| Compound | Symmetry | Functional | Remark | Mixing energy relative to SnPbGe2Se4 and SnPbGe2S4 in the Pm structure [meV/atom] |
|---|---|---|---|---|
| monoclinic SnPbGe2Se2S2 | Pm | optB86b-vdW | doubtful: it includes the strain energy of another functional's geometry | -10.66 |